First-principles data

r²SCAN+rVV10 predicts that triclinic C26H36N4O6 [P-1] has an electron mass (along a) of 2.1 m_e and an electron mass (at 8° from the normal to the ac plane) of 25 m_e.
r²SCAN+rVV10 predicts that tetragonal Rb5CoO2Se [P4/mmm] has an electron mass (in the ab plane) of 0.90 m_e and an electron mass (along c) of 1.3 m_e.
r²SCAN+rVV10 gives orthorhombic Li2MgI2Br2 [Cmmm] an electron mass (along a) of 0.43 m_e, an electron mass (along c) of 0.45 m_e and an electron mass (along b) of 0.48 m_e.
r²SCAN+rVV10 predicts that Sr2SiS4 [Ama2] has an electron mass (along b) of 0.85 m_e, an electron mass (along c) of 1.1 m_e and an electron mass (along a) of 1.5 m_e.
DFT (r2SCAN) predicts that hexagonal CeHS [P63/mmc] has an electron mass (in the ab plane) of 0.55 m_e and an electron mass (along c) of 0.57 m_e.
r²SCAN+rVV10 gives CsEuBi [P4/nmm] an electron mass (in the ab plane) of 0.36 m_e and an electron mass (along c) of 0.48 m_e.
DFT (r2SCAN) gives triclinic Gd2Cu(SO4)2(TeO3)2 [P-1] an electron mass (at 22° from [11−1]) of 39 m_e.
DFT (r2SCAN) predicts that monoclinic BiGaZrO5 [C2/c] has an electron mass (at 3° from [101]) of 0.57 m_e, an electron mass (at 2° from [10−1]) of 1.6 m_e and an electron mass (along b) of 2.1 m_e.
r²SCAN+rVV10 gives monoclinic C11H11BrN2O2 [P21] an electron mass (at 2° from a) of 2.7 m_e and an electron mass (at 2° from the normal to the ab plane) of 12 m_e.
r²SCAN+rVV10 gives monoclinic Rb2Hg3Te2 [C2/m] an electron mass (along b) of 0.14 m_e, an electron mass (at 13° from the normal to the ab plane) of 0.19 m_e and an electron mass (at 13° from a) of 0.83 m_e.
DFT (r2SCAN) gives barylite-2O BaBe2Si2O7 an electron mass (along b) of 0.43 m_e, an electron mass (along a) of 0.46 m_e and an electron mass (along c) of 0.50 m_e.
r²SCAN+rVV10 predicts that monoclinic Tl2US3 [P21/m] has an electron mass (along b) of 3.5 m_e and an electron mass (at 2° from [101]) of 4.6 m_e.
r²SCAN+rVV10 gives Ca2ErPaSb4 [P2/m] an electron mass (at 3° from [101]) of 0.33 m_e, an electron mass (along b) of 0.35 m_e and an electron mass (at 4° from [10−1]) of 1.8 m_e.
DFT (r2SCAN) gives monoclinic K4Ge2O[B4O8(OH)]2 [C2/c] an electron mass (at 7° from a) of 0.77 m_e, an electron mass (at 7° from the normal to the ab plane) of 0.80 m_e and an electron mass (along b) of 0.81 m_e.
r²SCAN+U+rVV10 gives C14H28CoN2O12 [P-1] an electron mass (at 15° from [1−10]) of 13 m_e and an electron mass (at 10° from [011]) of 40 m_e.
r²SCAN+rVV10 predicts that C5H5AgClN5O4 [P-1] has an electron mass (at 13° from [1−1−1]) of 4.2 m_e, an electron mass (at 25° from [111]) of 18 m_e and an electron mass (at 4° from [01−1]) of 29 m_e.